At the DFT-PBEsol level, AgCu2Al3In in Amm2 (remark: doubtful: the cell and its end members may not have kept one structure) shows an E_mix (ref. AgCu2Al4 and AgCu2In4, both I4mm) of 42.04 meV per atom.